DFT results

lead tin zinc sulfide (Pb2SnZnS4) (space group No. 6), pressure: 2 GPa
functional: GGA-PBEsol
theoretical band gap Eg: 0.75 eV

YSc7N8 (space group R-3m)
functional: HSE06
theoretical band gap Eg: 0.89 eV

lead strontium telluride (Pb4SrTe5) (space group No. 166)
functional: HSE06
theoretical band gap Eg: 1.47 eV

sodium yttrium oxide (NaYO2) (space group No. 141)
functional: GW (G0W0@HSE06)
theoretical band gap Eg: 6.93 eV

Al5P2As2Sb (space group No. 5), lattice fixed to that of Ga5P2As2Sb
functional: r²SCAN
theoretical band gap Eg: 1.60 eV

cobalt nickel silicide (CoNi5Si3) (space group No. 119)
functional: HSE12s
theoretical band gap Eg: 0.00 eV

intermetallic TaPt6Ni2 (space group No. 12)
functional: r²SCAN
theoretical band gap Eg: 0.00 eV

Hf5C4Se (space group No. 166)
functional: HISS
theoretical band gap Eg: 0.00 eV

intermetallic Pt2NiCuAl6 (space group No. 156), lattice fixed to that of Pt2NiAgAl6
functional: GGA-PBEsol
theoretical band gap Eg: 0.00 eV

Ti4SeTe7 (space group P3m1)
functional: HSE06
remark: doubtful: the gap is so narrow that the bands may be crossed or inverted
theoretical band gap Eg: 0.12 eV

TaVP2O10 (space group P4mm)
functional: DD-RSH-CAM
theoretical band gap Eg: 4.48 eV

TiV5 (space group Cmmm)
functional: GGA-PBEsol
theoretical band gap Eg: 0.00 eV

LiNbFeSn (space group F-43m), +0.5% biaxial strain in the (001) plane
functional: optB86b-vdW
theoretical band gap Eg: 0.63 eV

MgSnS2 (space group P4/nmm)
functional: HSE06
theoretical band gap Eg: 1.16 eV

W2MoS2Se4 (space group No. 156)
functional: MN12-SX
theoretical band gap Eg: 1.15 eV

CdPbSeTe (space group No. 129)
functional: MS-B86bl
theoretical band gap Eg: 0.15 eV

potassium strontium oxide (K2SrO2) (space group No. 164)
functional: GGA-PBEsol
theoretical band gap Eg: 0.16 eV

intermetallic Ba4AgAu2Bi (space group No. 160), R3m chemical order, 50% hetero-pairs
functional: GGA-PBEsol
theoretical band gap Eg: 0.00 eV

Ga2In4AsSb5 (space group No. 25)
functional: SCAN
theoretical band gap Eg: 0.00 eV

MnGeCl4 (space group No. 12)
functional: PBEsol+SOC
theoretical band gap Eg: 1.86 eV

C52H32N6 (space group P-1), at 1 GPa
functional: DD-RSH-CAM
theoretical band gap Eg: 3.43 eV

BaSbAsO6 (space group P-31m)
functional: GW (G0W0@r2SCAN)
theoretical band gap Eg: 5.37 eV

SrTiSb2O8 (space group No. 15)
functional: HSE06
theoretical band gap Eg: 3.87 eV

V2W2S7Te (space group P3m1), on the lattice of Nb2W2S7Te
functional: revTPSS
theoretical band gap Eg: 0.00 eV